First-principles data

Formula; Symmetry; Theory; Shear elastic modulus [GPa]; Modulus of elasticity [GPa]
ZnMnSnO4; P4122, No. 91; r2SCAN; 60; 160